Computed values

Within PBEsol+U+V (each end's U and V by linear response), HLiO10P3V (Pca21, orthorhombic) is found to have an average open-circuit voltage (OCV) for full lithium removal at the PBEsol+U+V level of 3.97 V.